rhombohedral Cd3 Hg1 S5 Zn1 (space group R3m) by DFT-PBEsol => elastic constant C13 45.88 GPa, elastic constant C33 107.2 GPa, elastic constant C44 16.42 GPa, Hill-averaged Poisson ratio 0.365, polycrystalline longitudinal sound velocity 4.062 km/s, aggregate shear-wave velocity V_S 1.875 km/s
Mg2CdHgTe4 (space group P3m1) by DFT-PBEsol => elastic constant C13 26.39 GPa, elastic constant C33 62.54 GPa, elastic constant C44 10.30 GPa, Hill-averaged Poisson ratio 0.356, polycrystalline longitudinal sound velocity 3.208 km/s, aggregate shear-wave velocity V_S 1.517 km/s
rhombohedral Ba2 Bi1 I1 (space group R-3m) by DFT-PBEsol => elastic constant C13 15.47 GPa, elastic constant C33 25.23 GPa, elastic constant C44 15.71 GPa, Hill-averaged Poisson ratio 0.263, polycrystalline longitudinal sound velocity 2.567 km/s, aggregate shear-wave velocity V_S 1.457 km/s
TaPdZn2 (space group P4/mmm) by DFT-PBEsol => elastic constant C13 161.2 GPa, elastic constant C33 169.4 GPa, elastic constant C44 114.9 GPa, Hill-averaged Poisson ratio 0.359, polycrystalline longitudinal sound velocity 4.490 km/s, aggregate shear-wave velocity V_S 2.104 km/s
hexagonal Mn1 Ni1 Sn1 (space group P63/mmc) by DFT-PBEsol => elastic constant C13 56.25 GPa, elastic constant C33 244.3 GPa, elastic constant C44 39.86 GPa, largest single-site spin moment (m_max) 3.148 μ_B, Hill-averaged Poisson ratio 0.338, polycrystalline longitudinal sound velocity 4.665 km/s
tetragonal Ni4 Pd1 (space group I4/mmm) by DFT-r2SCAN => elastic constant C13 169.8 GPa, elastic constant C33 266.6 GPa, elastic constant C44 125.9 GPa, largest single-site spin moment (m_max) 0.829 μ_B, Hill-averaged Poisson ratio 0.310, polycrystalline longitudinal sound velocity 5.762 km/s
trigonal H2 I1 La1 (space group P-3m1) by rVV10 => elastic constant C13 10.46 GPa, elastic constant C33 48.01 GPa, elastic constant C44 9.11 GPa, Hill-averaged Poisson ratio 0.263
Sr2Ag2NiO2Se2 (space group I4/mmm) by DFT-PBEsol => elastic constant C13 52.35 GPa, elastic constant C33 76.58 GPa, elastic constant C44 38.50 GPa, largest single-site spin moment (m_max) 0.591 μ_B, Hill-averaged Poisson ratio 0.304, polycrystalline longitudinal sound velocity 4.202 km/s
Sc3MnNi2 (space group P4/mmm) by DFT-PBEsol => elastic constant C13 77.82 GPa, elastic constant C33 135.3 GPa, elastic constant C44 56.64 GPa, largest single-site spin moment (m_max) 1.977 μ_B, Hill-averaged Poisson ratio 0.295, polycrystalline longitudinal sound velocity 5.537 km/s
tetragonal Ag2 Au1 In1 (space group I4/mmm) by DFT-PBEsol => elastic constant C13 100.9 GPa, elastic constant C33 135.7 GPa, elastic constant C44 38.31 GPa, Hill-averaged Poisson ratio 0.392
rhombohedral Ba1 Sr1 Te2 (space group R3m) by DFT-PBEsol => elastic constant C13 21.13 GPa, elastic constant C33 67.57 GPa, elastic constant C44 21.87 GPa, Hill-averaged Poisson ratio 0.275, polycrystalline longitudinal sound velocity 3.316 km/s, aggregate shear-wave velocity V_S 1.848 km/s
tetragonal Pt2 Ta1 (space group I4/mmm) by DFT-PBEsol => elastic constant C13 191.8 GPa, elastic constant C33 499.8 GPa, elastic constant C44 104.0 GPa, Hill-averaged Poisson ratio 0.378